Calculated properties

Ca₂Zn₂AsPH₂ in Cm by GGA-PBEsol → volume 17 Å³ per atom
Pt4SSe5Te2 in P1, neutral Se interstitial, 24-atom cell by r2SCAN+rVV10 → density of states within about 0.4 eV of the Fermi level 0.265 states/eV per atom
rock-salt titanium nitride, Pt replacing Ti (PtTi), 1 in 27 by r²SCAN → lattice constant a 4.247 Å, mean distance from the doped site to its 6 nearest neighbours 2.222 Å, change in volume per atom 1.034 %
CoPt₅ in P6̄2m by GGA-PBEsol (remark: without LO-TO splitting) → highest zone-center phonon 192 cm⁻¹
Au2Ag7InSn2 in P3m1, neutral In vacancy, 48-atom cell by r²SCAN → mean outward shift of the defect site's first shell of neighbours -0.059 Å, largest shift of a host atom 0.198 Å
TiTaMo₂ in P4/mmm, Sc replacing Ta (ScTa), 1 in 8 by HSE12 → density of states within about 0.4 eV of the Fermi level 1.007 states/eV per atom
MoRu₃ in P6₃/mmc by r²SCAN → elastic constant C33 611.7 GPa, elastic constant C44 175.2 GPa, Poisson's ratio (Hill average) 0.271, longitudinal speed of sound in a polycrystal 6.812 km/s, transverse speed of sound in a polycrystal 3.816 km/s, elastic Debye temperature 525.1 K
LaRhGe₂ in Cmcm by HSE → theoretical band gap 0.0 eV
In₃Ga₂Te₅ in C2/m by HSE (remark: doubtful: it includes the strain energy of another functional's geometry) → formation energy -0.3 eV per atom
Rh5Ni4 in I4/mmm by GGA-PBEsol → magnetic moment 0.4 μB per atom
La₄Co₃PdGe₄N₄ in I4̄2m by PET-OMat-S (machine-learned potential) → transverse speed of sound in a polycrystal 2.881 km/s, elastic Debye temperature 375.7 K
Co₃Ni in R3̄m by MEAM (force field) (remark: without LO-TO splitting) → highest zone-center phonon 295 cm⁻¹
Sr2Pd6Ge3 in P31m, K substituting for Sr, 1 in 6 by r²SCAN → lattice constant a 7.563 Å, lattice constant c 4.321 Å, mean distance from the doped site to its 15 nearest neighbours 3.295 Å, change in volume per atom -0.071 %
In7GaSe8 in P3m1, neutral In-on-Se antisite (site 7 of 8), 48-atom cell by rVV10 (remark: doubtful) → net spin moment of the cell 0.327 μB, largest spin moment on one atom 0.038 μB
GaPSe4 in P-42c, S substituting for Se, 1 in 32 by HSE06+D3(BJ) (remark: doubtful: it includes the strain energy of another functional's geometry) → substitution energy -0.4 eV
SnGeTe₂ in Pmc2₁, atomically thin sheet, 1 layer by HSE (remark: doubtful: it includes the strain energy of another functional's geometry) → formation energy -0.1 eV per atom
Ni₂CuAl in I4/mmm by GGA-PBEsol → density of states within about 0.2 eV of the Fermi level 0.329 states/eV per atom, mean Fermi velocity 6.687 10⁵ m/s, shear modulus (Hill average) 79.57 GPa, Young's modulus (Hill average) 209.2 GPa, elastic constant C11 274.4 GPa, elastic constant C12 120.5 GPa
YHOSe in P21/m by HISS → theoretical band gap 3.5 eV
Zr2AgIn in P4/mmm, (110) surface, 6.6 Å film by HISS → theoretical band gap 0.0 eV
trirutile Ta₂VO₆, Bi replacing vanadium (Bi_V), 1 in 4 by PBEsol+DMFT (remark: not the ground state) → largest lasting moment of a d shell in the paramagnet 2.894 μB, largest instantaneous moment of a d shell 2.991 μB
Ag9Cu in P4/m, (101) surface, 13.5 Å film by HSE12 → theoretical band gap 0.0 eV
WNi₃ in P6₃/mmc by r2SCAN+rVV10 → theoretical band gap 0.0 eV
Sr₂AuIn₃ in Cm, neutral In vacancy (VIn) (site 2 of 3), 24-atom cell by HSE → density of states within about 0.4 eV of the Fermi level 0.444 states/eV per atom
BaSrCdPBi in Cmc2₁ by HSE → lattice constant a 4.642 Å, lattice constant b 17.36 Å, lattice constant c 8.161 Å, density 5.832 g/cm³, mean distance to the nearest neighbour 2.927 Å, shortest distance between two atoms 2.703 Å
CoNi₅ in P4/mmm by GGA-PBEsol (remark: without LO-TO splitting) → highest zone-center phonon 299 cm⁻¹
MgCdZn₂O₄ in I4̄, P replacing O (PO), 1 in 16 by DFT-LDA (remark: doubtful) → net spin moment of the cell 0.333 μB, largest spin moment on one atom 0.182 μB
copper aluminum ditelluride (CuAlTe₂) in Pm by TASK → electron effective mass 0.62 electron masses
ZrPtSSe₃, In replacing Zr (InZr) in a sheet, 1 in 6 by r²SCAN (remark: doubtful) → work function 5.8 eV
L12 CoPt₃, Ti replacing Pt (TiPt), 1 in 24 by r²SCAN → lattice constant a 3.869 Å, mean distance from the doped site to its 12 nearest neighbours 2.711 Å, change in volume per atom -0.082 %
(112̄0) Pd₂NiAu surface in R3̄m, 5.5 Å film by HSE (remark: doubtful: it includes the strain energy of another functional's geometry) → surface energy 1.5 J/m²
In₄N₂PAs in P3m1, neutral N-on-P antisite defect (NP), 32-atom cell by HSE → density of states within about 0.4 eV of the Fermi level 0.073 states/eV per atom
Ba₂HfO₄ in I4/mmm, Ta replacing Hf (TaHf), 1 in 5 by GGA-PBEsol (remark: doubtful: the moment doesn't fit the electron count, so bands are partly filled on this k-mesh) → net spin moment of the cell 0.588 μB, largest spin moment on one atom 0.200 μB